{"formula": "calcium- and titanium-codoped wurtzite AlN, with 16.7% and 16.7% of cation sites occupied, respectively", "case": "(0001) film, equibiaxial strain +3%, one SQS realization, cell contents Al32Ca8Ti8N48", "xc": "DFT-LDA", "remark": "not checked against measurements", "static permittivity perpendicular to c (at fixed strain)": 11.26, "static permittivity along c (at fixed strain)": 14.25}
{"formula": "sodium- and gallium-codoped wurtzite ZnO, with 25% and 25% of cation sites occupied, respectively", "case": "stress-free, Zn24Na12Ga12O48 SQS supercell, one configuration", "xc": "r2SCAN+rVV10", "remark": "not checked against measurements; the gap is narrow, which makes responses unsure", "static permittivity perpendicular to c (at fixed strain)": 8.92, "static permittivity along c (at fixed strain)": 9.18}